DFT results

With HSE06 hybrid DFT, we obtain for the (100) surface of Cs2PdS2 (Cmc21) (3.7 Å film) an electron affinity of 2.24 eV.
Calculations on Nb2Pd4TlGa (Pmmm) with r2SCAN meta-GGA yield a volume per atom of 16.4 A^3/atom.
Calculations on Pb substituting for Ga in Zr4GaAl (P4/mcc) (1 in 4) with r2SCAN+SOC yield a density of states within about 0.4 eV of the Fermi energy of 0.961 states/eV per atom.
Calculations on a (100)-oriented surface of Zr$_{2}$PtGe$_{2}$ (P4/mbm, no. 127) (t$_{film}$ = 13.1 Å) with r2SCAN meta-GGA yield an electron work function of 3.53 eV.
Calculations on CrTiSiN (R3m, no. 160) with PET-OMat-S (machine-learned potential) (remark: without LO-TO splitting) yield a highest Γ-point phonon frequency of 641 cm^-1.
With PET-OMat-S (machine-learned potential), we obtain for BaCoGa6 (P4/mmm) a G$_{Hill}$ of 31.48 GPa, a VRH-averaged elastic modulus E of 80.44 GPa, an elastic stiffness coefficient c$_{11}$ of 103.8 GPa, an elastic stiffness coefficient c$_{12}$ of 31.54 GPa, an elastic stiffness coefficient c$_{13}$ of 43.35 GPa and an elastic stiffness coefficient c$_{33}$ of 99.24 GPa.
Calculations on the Cd$_{Cu}$ defect (next to 2 Co, 6 Cu and 6 Ti) in Ti$_{4}$CoCu$_{3}$ (P4mm, no. 99) (1/12 substitution) with SG4 (remark: doubtful: it includes the strain energy of another functional's geometry) yield a substitutional energy of 0.54 eV.
Calculations on SrZrGe$_{2}$O$_{7}$ (C2, no. 5) with LC-ωPBE yield a calculated max. energy gap near E$_{F}$ of 11.46 eV and a calculated occupied-unoccupied gap of 11.46 eV.
Calculations on the Mn$_{Ca}$ defect in dicalcium stannate (Ca$_{2}$SnO$_{4}$) (Pbam, no. 55) (1/8 substitution) with r2SCAN meta-GGA yield a substitutional energy of 3.11 eV.
Calculations on P substituting for O in NbO (Pm-3m) (16.7% P) with DFT (PBEsol) yield a density of states within about 0.4 eV of the Fermi energy of 0.383 states/eV per atom.
With rev-vdW-DF2, we obtain for TiTaC$_{2}$ (R$\bar{3}$m, no. 166) a density of states within about 0.4 eV of the Fermi energy of 0.282 states/eV per atom.
With HSE06 hybrid DFT, we obtain for a (100)-oriented surface of In$_{3}$GaP$_{4}$ (I$\bar{4}$2m, no. 121) (t$_{film}$ = 11.5 Å) an E$_{surf}$ of 1.03 J m⁻².
With r2SCAN meta-GGA, we obtain for the Sb$_{Pb}$ defect in Y$_{2}$Au$_{2}$Pb (P4$_{2}$/mnm, no. 136) (1/8 substitution) a substitutional energy of -0.36 eV.
Calculations on the (100) surface plane of RbLi₂F₃ (rubidium lithium fluoride) (#71) (slab thickness = 5.8 Å) with DFT (PBEsol) yield a calculated VBM–CBM gap of 5.74 eV.
Calculations on the neutral Ge$_{Nb}$ defect in CrSi2-type niobium digermanide (supercell size: 27 atoms, chemical potential limit: Ge-rich) with r2SCAN meta-GGA yield an energy of formation of 3.12 eV.
Calculations on the neutral V$_{F}$ defect (4-fold site) in KLi$_{2}$F$_{3}$ (I4/mmm, no. 139) (54-atom host supercell, chemical potentials taken from the elemental phases) with HSE06 hybrid DFT (remark: doubtful: it includes the strain energy of another functional's geometry) yield an energy of formation of 6.95 eV.
Calculations on the (010) surface of Ti5MoC6 (C2/m) (9.1 Å film) with DFT (PBEsol) yield a density of states within about 0.2 eV of the Fermi energy of 0.429 states/eV per atom.
With r2SCAN meta-GGA, we obtain for the (110) surface of Ir4Zn5 (I4/mmm) (16.9 Å film) an electron work function of 5.11 eV.
Calculations on the Ca$_{Mg}$ defect (next to 4 Mg and 12 Ni) in Mg$_{3}$YNi$_{8}$ (R3m, no. 160) (1/12 substitution) with HSE06 hybrid DFT yield a density of states within about 0.4 eV of the Fermi energy of 0.568 states/eV per atom.
With DFT (PBEsol), we obtain for TaIr (P4/mmm) a density of states within about 0.4 eV of the Fermi energy of 0.739 states/eV per atom.
With DFT (PBEsol), we obtain for RbTlS (C2/m, no. 12) (remark: doubtful: it relaxed to a cell whose proportions differ from the given one's by over 8%) a calculated max. energy gap near E$_{F}$ of 1.372 eV and a calculated occupied-unoccupied gap of 1.372 eV.
Calculations on a (010)-oriented surface of CsCNSe (Pnma, no. 62) (t$_{film}$ = 9.5 Å) with EV93 yield an electron affinity of 1.29 eV.
Calculations on a (010)-oriented surface of Sn$_{6}$AsTe$_{3}$S$_{2}$ (C2/m, no. 12) (t$_{film}$ = 19.1 Å) with DFT (PBEsol) yield a density of states within about 0.2 eV of the Fermi energy of 0.313 states/eV per atom.
With DFT (PBEsol), we obtain for a (10$\bar{1}$1)-oriented surface of TaCo$_{6}$Ge$_{6}$ (P6/mmm, no. 191) (t$_{film}$ = 11.2 Å) an E$_{surf}$ of 1.80 J m⁻².